Calculated properties

LAK on r²SCAN geometries run on In-Ga-O in the amorphous phase (In:Ga at. ratio 1:5), O atom (neighbours Ga at 1.83 Å (which has 3 O), Ga at 1.90 Å (4 O), In at 2.15 Å (5 O); 3.0 Å from the defect) at an O vacancy holding one H (charge +1; as H on metal; the missing O was bonded to 3 Ga; nearest metals Ga at 1.9 Å, Ga at 2.2 Å, Ga at 2.5 Å, Ga at 3.4 Å and Ga at 3.4 Å) (remark: such values missed their lab check; a learned potential made the glass; includes a lasting rearrangement of the glass) finished: ¹⁷O QCC (C_Q) = 4.16 MHz, quadrupolar asymmetry parameter η_Q = 0.67
optB88-vdW//rev-vdW-DF2 run on SiH2I2 adsorbed on Co/Si-terminated CoSi(100) precovered with 1.9 (Cp) per nm², 1.56 nm² cell (remark: the same calculation in rev-vdW-DF2 missed its lab check on clean surfaces; it may split as it lands) finished: surface binding energy of the adsorbate, E_b (negative if bound) = -2.46 eV
G0W0@ωB97X-D3(BJ)//ωB97X-D3(BJ) run on gaseous SnH2(py), name: dihydrido(pyridine)tin (remark: not checked against measurements) finished: binding energy of occupied level 8, counted from the highest, with levels of like energy grouped = 14.7 eV, binding energy of occupied level 9, counted from the highest, with levels of like energy grouped = 15.7 eV, binding energy of occupied level 10, counted from the highest, with levels of like energy grouped = 15.8 eV, binding energy of occupied level 11, counted from the highest, with levels of like energy grouped = 17.0 eV, binding energy of occupied level 12, counted from the highest, with levels of like energy grouped = 17.1 eV, binding energy of occupied level 13, counted from the highest, with levels of like energy grouped = 18.7 eV
r²SCAN+rVV10 run on polar orthorhombic (Pca21) Hf0.5Zr0.5O2 with Ho on 12.5% of the cation sites and compensating vacancies on 3.12% of the O sites, relaxed lattice parameters and positions (zero stress), one Hf14Zr14Ho4O62 SQS, no configurational averaging finished: effective coordination number (ECN) of O = 3.4, mean bond length around O = 2.144 Å
PBEsol ΔSCF on r²SCAN+rVV10 geometries run on amorphous InGaZnO4 with a surface OH density of 6.9 nm⁻², Hf atom (in Cl2HHfO; bonded to O and 2 Cl, and to 3 O of the surface) of the adsorbed product of the step O-HfCl3* + H2O → O-HfCl2(OH)* + HCl (earlier: HfCl4 binds at O-H and loses Cl as HCl), coverage = 0.86/nm2 (remark: its lab check passed, but had no case like this; one small patch, and a learned potential made the glass; the surface is metastable, as it has a lower form; its calibration, in a metal, may not carry over; the product may have lower forms; less sure for a transition metal in a compound) finished: Hf 4f7/2 binding energy (referenced to the vacuum level of the adsorbate-free surface, calibrated to one measured line) = 20.71 eV
r²SCAN on HSE06 geometries run on bixbyite diindium trioxide (Ia-3), point defect Co_In, q = -1, S = 3/2, 6-fold coordinated In site with a mean O–In distance of 2.19 Å, approximate C2 symmetry finished: net unpaired spin on all cobalt atoms combined = 2.71 electrons, net unpaired spin on all indium atoms combined = 0.01 electrons, net unpaired spin on all oxygen atoms combined = 0.28 electrons
PBEsol on HSE06 geometries run on wurtzite aluminium nitride (P6_3mc), Zn_Al-Li_Al complex, charge 0, spin 3/2, about Cs symmetry, nucleus: Al with 4 N at 1.86 to 1.89 Å, 3.82 Å from the atom with the most spin, mean of 2 alike (remark: the isotropic part lacks core polarization) finished: a_iso(²⁷Al) = -7.19 MHz, ²⁷Al dipolar hyperfine coupling b (A_∥ = a_iso + 2b) = 0.58 MHz
HSE06 ΔSCF on r²SCAN geometries run on amorphous 2:1:3 indium-gallium-zinc oxide, In atom (neighbours O at 2.14, 2.17, 2.20, 2.23, 2.23 and 2.26 Å; nearest metal Zn at 2.98 Å), sample 3, generated by quenching, no defect introduced (remark: not checked against measurements; a learned potential made the glass) finished: In 3d BE shift vs. mean In BE of the defect-free film = -0.07 eV